Relaxed structures from a DFT study of Ge on B's site at the As core of the 90° Shockley partial in BAs (F-43m)

They can include metastable forms and reference structures, such as a clean host or a free molecule. Learned potentials proposed many of the starting structures, and made any amorphous part.

The defect in the dipole's cell (As288B287Ge, charge -1), relaxed in r2SCAN:
576
Lattice="16.5858 -16.6472 0.0114 18.557 16.6472 -0.0169 0 0 13.5337" pbc="T T T"
As 17.343 -14.204 0.033
B 19.25 -13.492 0.029
As 13.299 -11.443 0.022
As 19.16 -11.42 0.02
B 15.248 -10.735 0.022
B 21.074 -10.699 0.013
As 9.282 -8.681 0.017
As 15.209 -8.654 0.017
As 21.044 -8.646 0.009
B 17.165 -7.963 0.015
As 17.18 -5.888 0.015
As 22.988 -5.913 0.001
B 24.932 -5.259 0.015
B 7.255 -5.166 0.013
B 13.263 -5.176 0.011
B 19.141 -5.2 0.011
As 24.958 -3.213 0.015
As 30.655 -3.229 0.005
As 7.19 -3.074 0.006
As 13.338 -3.088 0.012
As 19.22 -3.128 0.012
B 3.219 -2.426 0.031
B 15.35 -2.417 0.013
B 21.184 -2.442 0.003
As 21.364 -0.37 0.001
As 32.387 -0.379 0.011
As 15.561 -0.342 0.027
B 17.541 0.348 0.012
B 30.448 0.292 0.003
As 17.768 2.421 0.017
As 30.047 2.366 0.039
As 6.493 2.491 0.009
As 12.057 2.554 0.025
B 25.815 2.982 0.042
B 19.749 3.118 0.022
B 31.972 3.128 0.025
B 13.993 3.178 0.011
As 25.849 5.118 0
As 14.072 5.227 0.008
As 19.876 5.193 0.01
B 27.842 5.839 0.003
B 16.015 5.904 0.007
B 21.863 5.877 0.011
As 16.05 7.964 0.007
As 21.898 7.965 0.009
B 12.192 8.64 0.006
B 17.991 8.661 0.005
B 23.865 8.671 0.019
As 12.186 10.678 0.015
As 17.977 10.731 0.006
As 23.854 10.762 0.009
B 14.111 11.372 -0.002
B 19.914 11.433 0.006
As 19.843 13.509 0.01
B 15.955 14.176 0.005
B 26.904 -2.612 0.071
As 3.005 -0.335 0.079
B 1.015 0.356 0.054
B 6.744 0.396 0.082
As 27.165 -0.626 0.302
B 11.598 0.571 0.299
B 9.947 0.567 0.995
As 9.324 2.543 1.527
As 10.302 -3.006 1.592
As 29.461 -0.556 1.565
B 7.364 5.971 1.643
As 14.43 -14.217 1.725
B 16.35 -13.5 1.724
As 16.245 -11.428 1.713
As 22.043 -11.394 1.695
B 12.261 -10.785 1.709
B 18.179 -10.728 1.71
As 12.238 -8.673 1.701
As 18.141 -8.658 1.706
As 23.932 -8.647 1.677
B 8.289 -7.965 1.708
B 14.213 -7.969 1.709
B 20.081 -7.96 1.702
B 25.875 -8.002 1.692
As 25.873 -5.976 1.698
As 14.229 -5.875 1.709
As 20.095 -5.897 1.701
As 8.29 -5.838 1.698
B 27.807 -5.329 1.737
B 16.211 -5.195 1.708
B 22.043 -5.217 1.695
B 10.28 -5.125 1.651
As 22.105 -3.151 1.694
As 4.245 -3.098 1.725
As 16.289 -3.115 1.712
B 29.702 -2.581 1.695
B 24.057 -2.494 1.703
B 6.2 -2.362 1.734
B 12.383 -2.354 1.686
B 18.275 -2.428 1.705
As 18.449 -0.353 1.711
As 24.182 -0.409 1.664
B 20.431 0.336 1.69
B 33.253 0.343 1.71
B 14.684 0.363 1.73
As 14.887 2.439 1.706
As 20.717 2.406 1.7
As 3.648 2.457 1.714
B 28.883 2.974 1.704
B 16.846 3.126 1.708
B 22.759 3.078 1.695
B 5.522 3.198 1.692
B 11.173 3.309 1.685
As 28.832 5.111 1.695
As 16.956 5.198 1.701
As 22.848 5.165 1.697
As 11.201 5.312 1.691
B 24.853 5.827 1.704
B 13.139 5.936 1.695
B 18.919 5.894 1.701
As 13.158 7.971 1.698
As 18.96 7.969 1.699
As 24.875 7.953 1.697
B 15.089 8.657 1.698
B 20.919 8.665 1.699
As 15.074 10.711 1.7
As 20.908 10.748 1.699
B 16.995 11.419 1.698
B 22.861 11.463 1.701
As 16.926 13.485 1.697
B 18.836 14.2 1.7
As 18.633 16.291 1.714
As 27.802 -3.306 1.764
As 12.721 -0.283 1.77
B 26.16 0.26 1.833
B 3.973 0.378 1.78
As 26.726 2.291 1.765
As 6.038 -0.263 1.875
As 9.842 -0.236 3.03
B 9.403 -2.298 3.293
B 30.253 0.297 3.342
B 8.349 3.28 3.25
As 8.33 5.301 3.313
As 17.344 -14.204 3.414
B 19.25 -13.49 3.413
As 13.287 -11.453 3.4
As 19.156 -11.424 3.402
B 15.241 -10.744 3.401
B 21.074 -10.718 3.394
As 9.279 -8.686 3.397
As 15.205 -8.662 3.398
As 21.039 -8.663 3.391
B 11.25 -7.955 3.387
B 17.163 -7.969 3.397
B 22.97 -7.979 3.376
As 17.18 -5.893 3.396
As 22.971 -5.941 3.384
As 11.256 -5.835 3.371
B 24.912 -5.317 3.383
B 13.251 -5.161 3.401
B 19.14 -5.203 3.393
B 7.308 -5.11 3.399
As 24.921 -3.298 3.384
As 30.637 -3.205 3.411
As 13.305 -3.065 3.41
As 19.218 -3.132 3.392
As 7.298 -2.972 3.396
B 3.198 -2.429 3.407
B 15.334 -2.409 3.409
B 21.18 -2.448 3.387
As 21.336 -0.372 3.381
As 32.284 -0.384 3.363
As 2.974 -0.338 3.427
As 15.536 -0.335 3.448
B 23.297 0.288 3.359
B 0.997 0.356 3.41
B 11.783 0.396 3.445
B 17.537 0.35 3.421
As 17.781 2.423 3.398
As 23.699 2.352 3.41
As 29.977 2.372 3.379
As 12.018 2.483 3.373
As 6.471 2.559 3.398
B 25.8 3.001 3.447
B 13.965 3.142 3.392
B 19.773 3.117 3.391
B 31.936 3.114 3.384
As 25.839 5.121 3.417
As 14.058 5.207 3.387
As 19.885 5.195 3.389
B 27.838 5.834 3.391
B 16.006 5.893 3.391
B 21.872 5.881 3.387
B 10.249 5.97 3.375
As 10.251 7.993 3.384
As 16.043 7.957 3.389
As 21.909 7.972 3.387
B 12.196 8.633 3.392
B 17.985 8.657 3.39
B 23.887 8.673 3.386
As 12.19 10.662 3.405
As 17.97 10.729 3.39
As 23.885 10.787 3.384
B 14.101 11.386 3.396
B 19.906 11.429 3.389
As 19.831 13.504 3.389
B 15.939 14.18 3.384
B 26.825 -2.606 3.457
As 26.511 -0.599 3.678
B 6.927 0.565 3.698
B 8.57 0.56 4.406
As 24.238 -0.564 4.949
As 9.187 2.525 4.929
As 10.29 -3.006 5.043
B 7.371 5.957 5.03
As 14.404 -14.222 5.096
B 16.335 -13.509 5.1
As 16.237 -11.434 5.096
As 22.039 -11.387 5.093
B 12.283 -10.753 5.09
B 18.173 -10.735 5.094
As 12.254 -8.657 5.08
As 18.135 -8.664 5.09
As 23.935 -8.652 5.064
B 8.288 -7.968 5.088
B 14.222 -7.961 5.088
B 20.074 -7.971 5.084
B 25.872 -7.988 5.083
As 25.869 -5.961 5.089
As 14.238 -5.874 5.086
As 20.086 -5.91 5.084
As 8.29 -5.845 5.086
B 27.808 -5.317 5.099
B 16.218 -5.194 5.088
B 22.029 -5.241 5.077
B 10.274 -5.126 5.068
As 27.791 -3.291 5.115
As 22.08 -3.189 5.077
As 4.225 -3.118 5.087
As 16.301 -3.118 5.09
B 24.023 -2.58 5.068
B 29.651 -2.505 5.09
B 6.159 -2.367 5.085
B 18.288 -2.428 5.087
B 12.334 -2.348 5.123
As 18.479 -0.353 5.096
As 29.462 -0.411 5.079
B 20.457 0.341 5.08
B 33.205 0.34 5.079
B 3.852 0.374 5.127
As 26.976 2.339 5.094
As 14.871 2.439 5.092
As 20.714 2.413 5.083
As 3.643 2.462 5.094
B 16.841 3.122 5.084
B 22.736 3.094 5.08
B 28.955 3.079 5.087
B 5.525 3.216 5.095
B 11.123 3.18 5.061
As 11.173 5.238 5.063
As 16.954 5.197 5.082
As 22.841 5.177 5.081
As 28.88 5.167 5.078
B 13.119 5.898 5.078
B 18.919 5.89 5.08
B 24.84 5.859 5.086
As 13.147 7.945 5.08
As 18.959 7.965 5.079
As 24.869 7.967 5.079
B 15.081 8.643 5.08
B 20.918 8.659 5.078
As 15.07 10.7 5.081
As 20.904 10.741 5.077
B 16.99 11.421 5.08
B 22.854 11.449 5.073
As 16.92 13.494 5.08
B 18.836 14.201 5.081
As 18.625 16.291 5.081
As 5.802 -0.284 5.176
As 12.488 -0.258 5.246
B 27.49 0.288 5.202
B 14.564 0.37 5.151
As 8.676 -0.264 6.408
B 9.135 -2.326 6.667
As 21.411 -0.378 6.741
B 23.448 0.291 6.723
As 23.732 2.357 6.739
B 25.817 3.017 6.719
B 8.346 3.26 6.663
As 8.321 5.287 6.718
As 17.337 -14.205 6.795
B 19.246 -13.494 6.794
As 13.292 -11.446 6.785
As 19.157 -11.424 6.786
B 15.243 -10.738 6.788
B 21.071 -10.703 6.78
As 9.284 -8.679 6.781
As 15.207 -8.656 6.783
As 21.04 -8.652 6.777
B 11.258 -7.963 6.769
B 17.164 -7.965 6.782
B 22.973 -7.968 6.76
As 11.272 -5.855 6.752
As 17.181 -5.889 6.782
As 22.98 -5.926 6.769
B 24.919 -5.278 6.781
B 7.256 -5.166 6.776
B 13.264 -5.175 6.777
B 19.144 -5.201 6.779
As 24.95 -3.241 6.78
As 30.632 -3.204 6.774
As 7.191 -3.075 6.771
As 13.339 -3.088 6.779
As 19.224 -3.128 6.78
B 26.88 -2.633 6.81
B 3.216 -2.427 6.794
B 15.352 -2.416 6.78
B 21.196 -2.448 6.772
As 32.317 -0.377 6.79
As 2.997 -0.336 6.836
As 15.564 -0.342 6.793
B 17.548 0.348 6.778
B 30.343 0.287 6.795
B 0.999 0.355 6.807
B 6.745 0.396 6.847
As 17.771 2.421 6.774
As 30.019 2.365 6.772
As 6.493 2.49 6.776
As 12.057 2.555 6.792
B 19.754 3.117 6.765
B 31.952 3.123 6.775
B 13.992 3.178 6.777
As 25.849 5.135 6.76
As 14.071 5.228 6.775
As 19.878 5.193 6.773
B 27.844 5.843 6.766
B 16.014 5.905 6.773
B 21.864 5.877 6.771
B 10.247 5.951 6.752
As 10.249 7.982 6.758
As 16.049 7.966 6.772
As 21.899 7.965 6.771
B 12.193 8.631 6.769
B 17.99 8.663 6.77
B 23.866 8.67 6.764
As 12.186 10.663 6.776
As 17.974 10.734 6.771
As 23.855 10.762 6.766
B 14.099 11.386 6.765
B 19.912 11.435 6.77
As 19.839 13.51 6.773
B 15.937 14.183 6.77
As 27.07 -0.633 6.943
B 11.598 0.571 7.067
B 9.947 0.567 7.762
As 26.858 2.223 8.306
As 9.324 2.544 8.295
As 23.932 -8.644 8.446
B 10.282 -5.12 8.417
As 10.303 -3.003 8.358
As 20.695 2.404 8.447
B 22.719 3.075 8.429
B 24.841 5.873 8.443
B 7.363 5.972 8.412
As 14.424 -14.218 8.482
B 16.345 -13.499 8.485
As 16.244 -11.427 8.479
As 22.043 -11.393 8.462
B 12.267 -10.782 8.477
B 18.179 -10.727 8.477
As 12.242 -8.669 8.467
As 18.142 -8.656 8.473
B 8.293 -7.955 8.471
B 14.217 -7.967 8.475
B 20.083 -7.958 8.47
B 25.872 -7.996 8.463
As 25.871 -5.967 8.471
As 14.231 -5.873 8.475
As 20.1 -5.894 8.471
As 8.291 -5.831 8.463
B 27.811 -5.343 8.486
B 16.214 -5.194 8.475
B 22.05 -5.213 8.463
As 27.813 -3.333 8.495
As 4.244 -3.099 8.487
As 16.293 -3.114 8.478
As 22.12 -3.147 8.469
B 29.696 -2.566 8.481
B 24.078 -2.487 8.471
B 6.2 -2.363 8.499
B 12.384 -2.353 8.452
B 18.282 -2.43 8.473
As 29.434 -0.535 8.502
As 18.469 -0.356 8.468
As 24.242 -0.409 8.47
As 12.722 -0.282 8.536
B 26.2 0.236 8.512
B 20.47 0.328 8.453
B 33.254 0.344 8.466
B 3.97 0.378 8.541
B 14.686 0.364 8.495
As 14.889 2.44 8.47
As 3.646 2.457 8.479
B 28.937 2.974 8.451
B 16.849 3.126 8.469
B 5.52 3.198 8.458
B 11.174 3.309 8.453
As 28.839 5.117 8.459
As 16.957 5.198 8.465
As 22.843 5.169 8.463
As 11.201 5.312 8.459
B 13.139 5.937 8.463
B 18.919 5.893 8.464
As 13.158 7.972 8.466
As 18.96 7.969 8.463
As 24.867 7.984 8.451
B 15.088 8.659 8.463
B 20.919 8.666 8.462
As 15.072 10.714 8.462
As 20.908 10.749 8.463
B 16.994 11.421 8.462
B 22.861 11.461 8.462
As 16.923 13.489 8.46
B 18.834 14.201 8.462
As 18.631 16.293 8.467
As 6.037 -0.263 8.638
As 9.842 -0.235 9.797
B 8.349 3.282 10.017
B 22.978 -7.961 10.144
As 11.263 -5.824 10.138
B 9.403 -2.297 10.059
As 27.138 -0.583 10.133
B 30.403 0.285 10.138
As 12.02 2.483 10.14
As 8.331 5.304 10.081
B 10.25 5.974 10.143
As 17.343 -14.202 10.178
B 19.25 -13.487 10.178
As 13.295 -11.45 10.168
As 19.159 -11.42 10.168
B 15.246 -10.74 10.169
B 21.078 -10.711 10.161
As 9.298 -8.653 10.165
As 15.209 -8.659 10.166
As 21.046 -8.652 10.159
B 17.165 -7.967 10.164
B 11.264 -7.938 10.155
As 17.182 -5.892 10.164
As 22.989 -5.914 10.156
B 24.931 -5.261 10.157
B 13.256 -5.155 10.168
B 19.142 -5.203 10.162
B 7.308 -5.107 10.166
As 24.965 -3.217 10.17
As 30.651 -3.211 10.175
As 13.308 -3.061 10.176
As 19.222 -3.135 10.162
As 7.297 -2.97 10.162
B 26.899 -2.594 10.184
B 21.182 -2.457 10.161
B 3.2 -2.43 10.172
B 15.336 -2.408 10.174
As 21.348 -0.397 10.159
As 32.364 -0.373 10.159
As 2.979 -0.338 10.188
As 15.542 -0.334 10.21
B 23.306 0.222 10.186
B 17.546 0.349 10.18
B 1.006 0.357 10.168
B 11.784 0.396 10.211
As 23.466 2.272 10.176
As 17.778 2.423 10.162
As 30.013 2.354 10.153
As 6.47 2.56 10.164
Ge 25.781 2.949 10.242
B 13.968 3.143 10.159
B 19.766 3.116 10.155
B 31.951 3.12 10.152
As 14.059 5.208 10.154
As 19.881 5.195 10.154
As 25.848 5.33 10.183
B 16.007 5.892 10.156
B 21.867 5.883 10.153
B 27.877 5.877 10.16
As 10.252 7.998 10.152
As 16.044 7.956 10.153
As 21.907 7.976 10.152
B 12.197 8.64 10.161
B 17.986 8.657 10.155
B 23.883 8.682 10.154
As 12.192 10.671 10.169
As 17.972 10.728 10.153
As 23.883 10.793 10.151
B 14.109 11.383 10.162
B 19.908 11.43 10.154
As 19.832 13.505 10.153
B 15.953 14.183 10.155
B 6.926 0.565 10.464
B 8.569 0.56 11.172
As 9.187 2.525 11.695
As 12.258 -8.653 11.849
As 23.94 -8.643 11.831
B 25.875 -7.974 11.849
B 22.037 -5.22 11.847
B 10.276 -5.122 11.836
As 10.29 -3.003 11.81
As 24.341 -0.466 11.839
B 11.124 3.179 11.827
As 11.174 5.239 11.829
As 16.955 5.196 11.849
As 22.831 5.182 11.848
B 13.119 5.901 11.846
B 18.919 5.889 11.848
B 7.373 5.963 11.797
As 13.147 7.95 11.849
As 18.96 7.965 11.846
B 15.085 8.639 11.846
B 20.918 8.659 11.847
As 15.077 10.692 11.845
As 20.904 10.741 11.845
B 16.996 11.416 11.847
B 22.854 11.448 11.845
As 16.933 13.487 11.846
B 18.846 14.201 11.85
As 14.42 -14.222 11.869
B 16.344 -13.503 11.87
As 16.243 -11.43 11.863
As 22.041 -11.383 11.86
B 12.291 -10.75 11.858
B 18.177 -10.73 11.861
As 18.139 -8.659 11.857
B 8.29 -7.959 11.861
B 14.225 -7.959 11.856
B 20.079 -7.963 11.851
As 14.238 -5.872 11.853
As 20.094 -5.901 11.852
As 25.877 -5.94 11.855
As 8.29 -5.838 11.856
B 27.817 -5.297 11.87
B 16.218 -5.194 11.854
As 27.815 -3.264 11.883
As 22.11 -3.165 11.852
As 4.224 -3.117 11.856
As 16.3 -3.118 11.856
B 24.045 -2.494 11.853
B 29.693 -2.516 11.862
B 6.159 -2.366 11.853
B 18.284 -2.429 11.853
B 12.335 -2.347 11.89
As 18.473 -0.354 11.861
As 29.589 -0.422 11.856
As 5.801 -0.284 11.944
B 20.444 0.334 11.85
B 33.283 0.343 11.854
B 3.85 0.374 11.894
B 14.568 0.37 11.915
As 14.873 2.439 11.86
As 20.677 2.411 11.868
As 3.643 2.464 11.86
B 16.845 3.122 11.853
B 22.682 3.095 11.881
B 29.024 3.074 11.879
B 5.525 3.219 11.861
As 28.89 5.168 11.855
B 24.826 5.897 11.884
As 24.86 7.995 11.865
As 18.667 16.296 11.856
As 12.49 -0.258 12.011
B 27.598 0.209 11.98
As 27.13 2.232 12.067
As 8.675 -0.264 13.175
B 9.135 -2.326 13.435
B 8.346 3.261 13.429
B 11.257 -7.965 13.537
B 22.978 -7.959 13.526
As 11.271 -5.856 13.52
B 23.343 0.276 13.48
As 23.705 2.34 13.521
As 8.322 5.288 13.483
B 10.249 5.952 13.517
As 10.251 7.984 13.521
